NiLiP₂O₇ [C2, No. 5], neutral lithium-on-phosphorus antisite defect (LiP), 33-atom supercell, referenced to the pure elements by DFT (PBEsol) -> ΔE_f 7.58 eV
RbAuIBr2 [P-1], neutral Au-on-I antisite, 30-atom cell, from the pure elements by DFT (PBEsol) -> ΔE_f 1.74 eV
InGaS3 [R3c], neutral Ga vacancy, 40-atom cell, from the pure elements by r2SCAN meta-GGA -> ΔE_f 4.87 eV
delta-MoN [P6₃mc, No. 186], neutral vacancy on the molybdenum sublattice (VMo) (site 1 of 2), molybdenum-rich, 32 atoms/cell by DFT (PBE) (remark: doubtful: it includes the strain energy of another functional's geometry) -> ΔE_f 0.71 eV
YLa₃O₆ [P3m1, No. 156], neutral vacancy on the oxygen sublattice (VO) (site 5 of 6), 30-atom supercell, referenced to the pure elements by DFT (PBE) -> ΔE_f 6.59 eV
FeAl₃Co₄ [Im3̄m, No. 229], neutral aluminum-on-cobalt antisite defect (AlCo), 32-atom supercell, referenced to the pure elements by MACE-MPA-0 (machine-learned potential) -> ΔE_f 1.07 eV
NiCoHfSi₂ [I4̄m2, No. 119], neutral vacancy on the hafnium sublattice (VHf), 25-atom supercell, referenced to the pure elements by DFT (PBE) -> ΔE_f 3.57 eV
Ag₃Na₃O₂I₂ [P4̄m2, No. 115], neutral native oxygen interstitial (Oᵢ), 30-atom supercell, referenced to the pure elements by SevenNet-l3i5 (machine-learned potential) -> ΔE_f -0.10 eV
PtPdTe₂ [P3̄m1, No. 164], neutral nitrogen interstitial (Nᵢ), 36-atom supercell, referenced to the pure elements by DFT (PBEsol) (remark: doubtful) -> ΔE_f 2.86 eV
AlInZnS₄ [R3m, No. 160], neutral indium-on-zinc antisite defect (InZn), 28-atom supercell, referenced to the pure elements by DFT (PBE) -> ΔE_f 1.12 eV
ordered In₀.₅Sc₀.₅N [Cm, No. 8], neutral native nitrogen interstitial (Nᵢ), 36-atom supercell, referenced to the pure elements by r2SCAN meta-GGA -> ΔE_f 2.69 eV
SnAl₃ [I4/mmm, No. 139], neutral vacancy on the aluminum sublattice (VAl) (site 1 of 2), aluminum-rich, 32 atoms/cell by r2SCAN meta-GGA -> ΔE_f -0.33 eV
LiNbO3-type TaLiO₃, neutral vacancy on the lithium sublattice (VLi), 40-atom supercell, referenced to the pure elements by MACE-MPA-0 (machine-learned potential) -> ΔE_f 3.50 eV
ZrHf₂Se₆ [P3̄m1, No. 164], neutral hafnium-on-zirconium antisite defect (HfZr), 36-atom supercell, referenced to the pure elements by PBE+D3(BJ) -> ΔE_f 0.05 eV
AgAl [P4/mmm, No. 123], neutral silver-on-aluminum antisite defect (AgAl) (next to 12 Al), silver-rich, 24 atoms/cell by SevenNet-0 (machine-learned potential) -> ΔE_f -0.07 eV
Cu₂Na [Fd3̄m, No. 227], neutral vacancy on the copper sublattice (VCu), copper-rich, 48 atoms/cell by r2SCAN meta-GGA -> ΔE_f 0.83 eV
Ir₂RuSi₆ [P3̄m1, No. 164], neutral vacancy on the silicon sublattice (VSi) (next to 1 Ir, 3 Ru and 6 Si), 36-atom supercell, referenced to the pure elements by r2SCAN meta-GGA -> ΔE_f 0.91 eV
Mo2SSeTe2 [Cm], neutral S vacancy (site 2 of 2), 24-atom cell, from the pure elements by r2SCAN meta-GGA (remark: doubtful: it includes the strain energy of another functional's geometry) -> ΔE_f 3.51 eV
TaN [P3̄m1, No. 164], neutral vacancy on the tantalum sublattice (VTa), nitrogen-rich, 36 atoms/cell by PET-OMAD-S (machine-learned potential) -> ΔE_f -0.38 eV
NbTaK₂O₆ [Fm3̄m, No. 225], neutral vacancy on the tantalum sublattice (VTa), 40-atom supercell, referenced to the pure elements by SevenNet-0 (machine-learned potential) -> ΔE_f 16.96 eV
CsB₃C₅ [Amm2, No. 38], neutral native cesium interstitial (Csᵢ), 36-atom supercell, referenced to the pure elements by SevenNet-0 (machine-learned potential) (remark: doubtful: it relaxed to a cell whose proportions differ from the given one's by over 8%) -> ΔE_f -0.70 eV
ordered Zr₀.₅Ti₀.₅S₂ [P2₁/m, No. 11], neutral native sulfur interstitial (Sᵢ), 24-atom supercell, referenced to the pure elements by PET-OMat-S (machine-learned potential) -> ΔE_f 1.97 eV
NbP [I41md], neutral Nb vacancy, 36-atom cell, P-rich by PET-MAD-S 1.6+D3(BJ) (machine-learned potential) -> ΔE_f 1.24 eV
WSeS [P3̄m1, No. 164], neutral vacancy on the sulfur sublattice (VS) (site 1 of 2), 36-atom supercell, referenced to the pure elements by MS2 (remark: doubtful: it includes the strain energy of another functional's geometry) -> ΔE_f 3.45 eV
IrLaSi₃ [I4mm, No. 107], neutral oxygen interstitial (Oᵢ), 25-atom supercell, referenced to the pure elements by r2SCAN meta-GGA (remark: doubtful: it includes the strain energy of another functional's geometry) -> ΔE_f -2.86 eV
BiSbTe3 [Cm], neutral Bi-on-Te antisite (site 2 of 9), 40-atom cell, from the pure elements by DFT-LDA (remark: doubtful: it includes the strain energy of another functional's geometry) -> ΔE_f 0.94 eV
InLi [Pm3̄m, No. 221], neutral indium-on-lithium antisite defect (InLi), indium-rich, 32 atoms/cell by DFT-LDA -> ΔE_f 0.51 eV
ZnCdMg₂O₄ [P1, No. 1], neutral vacancy on the zinc sublattice (VZn) (site 1 of 2), 32-atom supercell, referenced to the pure elements by MACE-MPA-0+D3(BJ) (machine-learned potential) -> ΔE_f 5.11 eV
WMo3 [R-3m], neutral Mo-on-W antisite, 32-atom cell, W-rich by DFT (PBE) (remark: doubtful: it includes the strain energy of another functional's geometry) -> ΔE_f -0.05 eV
MoWTaN₃ [R3, No. 146], neutral carbon interstitial (Cᵢ), 24-atom supercell, referenced to the pure elements by revTPSS (remark: doubtful: it includes the strain energy of another functional's geometry) -> ΔE_f 4.17 eV
In₂CO [P3m1, No. 156], neutral vacancy on the indium sublattice (VIn) (next to 3 C and 1 O), 36-atom supercell, referenced to the pure elements by PET-MAD-S 1.6 (machine-learned potential) -> ΔE_f 5.12 eV
CuAuNa₆O₄ [Cmmm, No. 65], neutral vacancy on the sodium sublattice (VNa) (site 3 of 4), 48-atom supercell, referenced to the pure elements by DFT (PBE) -> ΔE_f 2.26 eV